crystal  space group  case  functional  remark  result
orthorhombic La$_3$PbSn$_6$  Cmmm, #65  P$_{\mathrm{i}}$ defect  DFT-r2SCAN  -  relaxation volume Ω$_{rel}$ of an interstitial phosphorus atom 13.2 Å³; Δμ$_{tot}$ of the cell upon incorporation of a single P atom 0.00 μ_B
B20 CoSi  P213  interstitial P  DFT-r2SCAN  -  relaxation volume Ω$_{rel}$ of an interstitial phosphorus atom 19.7 Å³; Δμ$_{tot}$ of the cell upon incorporation of a single P atom 0.00 μ_B
orthorhombic La$_3$Ni$_2$Cu$_3$  Cmcm, #63  P$_{\mathrm{i}}$ defect  DFT-r2SCAN  with one Cu atom pushed out of its site  relaxation volume Ω$_{rel}$ of an interstitial phosphorus atom 9.4 Å³
orthorhombic LaNi$_5$Ge$_3$  Cmcm, #63  P$_{\mathrm{i}}$ defect  DFT-r2SCAN  -  relaxation volume Ω$_{rel}$ of an interstitial phosphorus atom 15.5 Å³; Δμ$_{tot}$ of the cell upon incorporation of a single P atom 0.00 μ_B
orthorhombic Ca$_2$ScO$_3$  Immm, #71  P$_{\mathrm{i}}$ defect  DFT-r2SCAN  -  relaxation volume Ω$_{rel}$ of an interstitial phosphorus atom 45.2 Å³; Δμ$_{tot}$ of the cell upon incorporation of a single P atom 0.00 μ_B
Ni5B2  C2/c  interstitial P  DFT-r2SCAN  with one B atom pushed out of its site  relaxation volume Ω$_{rel}$ of an interstitial phosphorus atom 13.8 Å³
hexagonal Zr$_3$GeN$_2$  P6$_3$/mmc, #194  P$_{\mathrm{i}}$ defect  DFT-r2SCAN  -  relaxation volume Ω$_{rel}$ of an interstitial phosphorus atom 12.5 Å³; Δμ$_{tot}$ of the cell upon incorporation of a single P atom 0.00 μ_B